DFT (LDA) run on beta-Sn [I41/amd], at 3 GPa finished: in-plane ρλ product = 7.645 10⁻¹⁶ Ω m², ρ_0 × λ (∥ c) = 8.889 10⁻¹⁶ Ω m²